When a C atom (bonded to H and 2 C, and to Al of the surface) of intact adsorbed phenol on bare RuAl(110) surface (at a coverage of 1.00/nm²) is calculated with r2SCAN+rVV10, the bond distance R(C–H) is 1.10 Å, the shortest C–C bond is 1.39 Å, the largest bond length d(C–C) is 1.47 Å, the adsorbate–surface C–Al bond length is 2.33 Å and the height above the topmost non-hydrogen atom of the adsorbate-free surface is 2.1 Å.

We ran r2SCAN+rVV10 on a C atom (in C6H15O3Si; bonded to 3 H and C; one of 3 alike) of reacted Si(OEt)4 (split into C6H15O3Si (on Hf and O) and C2H5O (on Hf)) on fluorinated monoclinic HfO2(001), with 7.6 bridging F per nm² (coverage 0.95 per nm²) (remark: one of several forms of this termination; the surface is metastable, as it has a lower form; other products may be lower) and found that its bond distance R(C–H) is 1.09 Å, its bond length d(C-C) is 1.51 Å and its height above the topmost non-hydrogen atom of the adsorbate-free surface is 3.8 Å.

When a C atom (bonded to 3 H and O) of intact adsorbed MeOH on fluorinated anatase TiO$_2$(101), with 5.2 terminal F and 5.2 bridging F per nm² (at a coverage of 0.86/nm²) is calculated with r2SCAN+rVV10, the bond distance R(C–H) is 1.09 Å, the bond distance R(C–O) is 1.44 Å and the height above the topmost non-hydrogen atom of the adsorbate-free surface is 1.3 Å.

We ran r2SCAN+rVV10 on a C atom (bonded to 3 H and C; one of 3 alike) of intact adsorbed (3-aminopropyl)triethoxysilane on dried amorphous SiO$_2$ surface with strained, exposed Si and a free OH density of 1.4 nm⁻² (at a coverage of 0.69/nm²) (remark: one small patch, and a learned potential made the glass; the surface is metastable, as it has a lower form) and found that its bond distance R(C–H) is 1.09 Å, its bond length d(C-C) is 1.51 Å and its height above the topmost non-hydrogen atom of the adsorbate-free surface is 2.4 Å.